Simulation summary

trigonal PtS4Sn (P-3m1), +0.75% biaxial strain in the (0001) plane
functional: PBE0
calculated smallest valence-to-conduction band gap at the same k-point: 2.710 eV

monoclinic HfNiSi4Ti2 (Pm)
functional: DFT-r2SCAN
calculated bandgap energy: 0.00 eV

monoclinic InN7Sc6 (C2/m)
functional: DFT-PBEsol
⟨d⟩ from the In site to its 6 NNs: 2.306 Å

tetragonal O8Sc2TaV (I-4)
functional: AM05
calculated smallest valence-to-conduction band gap at the same k-point: 2.532 eV

NaPb2O6I (Fm-3m)
functional: DFT-PBE
ΔH_f: -0.91 eV atom⁻¹

rhombohedral O3SiZn (R32), +2.4% uniaxial strain along [0001]
functional: HSE06@PBE
calculated bandgap energy: 4.78 eV

orthorhombic O4SiSn (Cmmm), +1% biaxial strain in the (010) plane
functional: DFT-PBEsol
first-shell Sn bond distance (max.): 2.076 Å

monoclinic BiNa2SbTe4 (C2/m)
functional: DFT-r2SCAN
remark: doubtful: it includes the strain energy of another functional's geometry
ΔH_f: -0.59 eV atom⁻¹

Hf2Ta2NbC5 (R-3m), -2% biaxial strain in the (0001) plane
functional: DFT-PBE
D(E) averaged from about 0.2 eV below to about 0.2 eV above E_F: 0.261 states/eV per atom
strain energy: 18.23 meV atom⁻¹
average in-plane stress (tensile positive): -13.04 GPa

rhombohedral C2CrTa (R-3m)
functional: DFT (LDA)
D(E) averaged from about 0.2 eV below to about 0.2 eV above E_F: 0.727 states/eV per atom
avg. Fermi velocity v_F: 2.239 10⁵ m/s
spin polarization near the Fermi level: 43.04 %
largest on-site spin moment: 0.721 Bohr magnetons

trigonal Ga3InSSe3 (P3m1), at 1.5 GPa
functional: GLLB-SC
CBM effective mass: 0.17 m_0

tetragonal HfO4Zr (P-4m2), -1.5% uniaxial strain along [001], other dimensions held
functional: DFT-PBE
average distance from each atom to its closest neighbor: 2.082 Å
shortest Zr–X distance (X in the first shell): 2.082 Å
first-shell Zr bond distance (max.): 2.082 Å

tetragonal Cd4Se5Zn (I-4m2), +0.8% uniaxial strain along [001]
functional: DFT-r2SCAN
average transverse strain: -0.333 %

CaSrHf2O6 (Pmm2)
functional: DFT-r2SCAN
remark: doubtful: it includes the strain energy of another functional's geometry
ΔH_f: -3.56 eV atom⁻¹

InAlBi2 (R-3m)
functional: PET-OMAD-S (machine-learned potential)
V/N: 27.7 Å^3/atom

orthorhombic Ge2O6Zr (C222)
functional: SevenNet-0 (machine-learned potential)
ΔH_f: -2.14 eV atom⁻¹